Computed values

With DFT-PBEsol, we obtain for La$_{3}$FeAl$_{2}$O$_{9}$ (lanthanum iron aluminum oxide) in P4/mmm (biaxially strained by +2.4% in the (001) plane) a lattice strain perpendicular to the (001) planes of -1.645 %.